CeRe4Al2 [Cmmm], (010) surface; r2SCAN; work function: 2.4 eV
rhombohedral Al6Ni4Y3Ca3O24 [R-3c]; r2SCAN; volume: 11 Å³ per atom